Pb7S5SeTe [R3m] by PBEsol => elastic constant C33 80.09 GPa, elastic constant C44 49.23 GPa, ν (Hill average) 0.266, polycrystalline longitudinal sound velocity 3.515 km/s, v_t (polycrystal) 1.985 km/s, Debye temperature Θ_D from the average sound velocity 219.0 K
GeMoSi [Cmmm] by r2SCAN+SOC => DOS near E_F (about ±0.2 eV) 0.090 states/eV per atom
AsBa [P-62m] by PET-OMat-S (machine-learned potential) (remark: without LO-TO splitting) => highest phonon wavenumber at q = 0 (without LO–TO splitting) 225 cm⁻¹
hafnium silicate [I41/amd], +2% biaxial strain in the (100) plane by HSE06+BSE => lowest direct exciton binding energy 0.995 eV, energy of the lowest optically active exciton 6.377 eV, refractive index at λ = 589 nm from the Bethe–Salpeter equation 2.030
Ni6TaV [Cmmm] by r²SCAN => ρ 10.58 g/cm3, average distance from each atom to its closest neighbor 2.477 angstrom, unit-cell edge length a 5.020 angstrom, b 7.263 angstrom, c 5.027 angstrom, mean nearest-neighbour (NN) distance of tantalum for a coordination number of 12 2.542 angstrom
GaRuZn [Cmcm] by HSE06 => theoretical bandgap energy 0.0 eV
orthorhombic ruthenium diboride, -1% biaxial strain in the (100) plane by vdW-DF3-opt1 => DOS near E_F (about ±0.2 eV) 0.227 states/eV per atom, energy relative to the unstrained structure 3.901 meV per atom, mean in-plane stress (negative in compression) -6.670 GPa
rocksalt indium phosphide by HSE06 => theoretical bandgap energy 0.0 eV; vs lab value: InP (phase not stated): band gap 1.35 eV (direct, approximate)
CuFe3 [I4/mmm] by HSE06 => lowest zone-center optical phonon frequency (negative if imaginary) 161.0 cm⁻¹
Cd2MgTe5Zn2 [P1] by PBEsol => electron band mass 0.09 m_e
ordered Al0.5Ga0.5Te [Cm] by rVV10 (remark: without LO-TO splitting) => highest phonon wavenumber at q = 0 (without LO–TO splitting) 357 cm⁻¹
ordered Ge0.5Si0.5O2 [Cmmm], -2% biaxial strain in the (001) plane by r²SCAN => energy relative to the unstrained structure 11.86 meV per atom, mean in-plane stress (negative in compression) -10.96 GPa
InSn [I41/amd] by HSEsol => DOS near E_F (about ±0.2 eV) 0.456 states/eV per atom, Fermi-surface average of v_F 11.62 10⁵ m/s
WFe2ScN [P4/mmm] by TM => E_f -0.1 eV/atom
PdPtRu2 [P4/mmm], on the lattice of Fe2PtPd by r²SCAN => DOS near E_F (about ±0.2 eV) 1.312 states/eV per atom, Fermi-surface average of v_F 4.246 10⁵ m/s
Cs2GeS3 [C2/m] by LDA => electron band mass 1.68 m_e